Calculations on fcc Co (100) on tetragonal MnF2 (100) with r2SCAN+rVV10 with HSE06 band edges (remark: this method failed a lab check: a barrier's change between two metals on one substrate) yield a Schottky barrier Φn of 2.72 eV and a Schottky barrier Φp of 2.10 eV.

With DFT-r2SCAN, we obtain for crystalline Cr on amorphous HfO2 (remark: a learned potential made the glass) a workfunction of the detached gate metal of 4.811 eV and a W_sep (unrelaxed) of 3.022 J/m².